When the magnesium vacancy adjacent to a substitutional nitrogen impurity at the oxygen site in rock-salt MgO (charge +1, spin 1, about Cs symmetry, nucleus: Mg with 5 O at 1.94 to 2.16 Å and 1 N at 2.17 Å, 2.17 Å from the atom with the most spin) is calculated with HSE06 hybrid DFT (remark: the isotropic part lacks core polarization), the isotropic ²⁵Mg hyperfine coupling a is 1.08 MHz and the axial ²⁵Mg hyperfine coupling b (A∥ = a + 2b) is -0.52 MHz.
When a substitutional magnesium impurity at the aluminum site adjacent to a substitutional magnesium impurity at the aluminum site in alpha-Al2O3 (R-3c) (charge +1, spin 3/2, about C1 symmetry, nucleus: Mg with 6 O at 1.90 to 2.28 Å, part of the defect, 2.01 Å from the atom with the most spin) is calculated with PBEsol on HSE06 geometries (remark: the ground state is unsure; the isotropic part lacks core polarization), the isotropic ²⁵Mg hyperfine coupling a is 1.10 MHz and the axial ²⁵Mg hyperfine coupling b (A∥ = a + 2b) is 0.10 MHz.